Calculated properties

MoSi2 (molybdenum disilicide) in I4/mmm, free-standing 0.68 nm thick (110) film, 3 monolayers
functional: DFT-r2SCAN
separation of atomic planes 1 and 2 from the top after relaxation: 2.223 Å
separation of atomic planes 2 and 3 from the top after relaxation: 2.223 Å

unsupported 5-cation-layer HfO2 (101) slab cleaved from the tetragonal P42/nmc phase, indices for (a, b, c) = (3.6, 3.6, 5.2) Å, 4 H2O(ads) per 45 Å² on each side
functional: r2SCAN+rVV10
remark: not checked against measurements
ΔE_bulk of the parent phase relative to the m-phase (P21/c): 127.8 meV per cation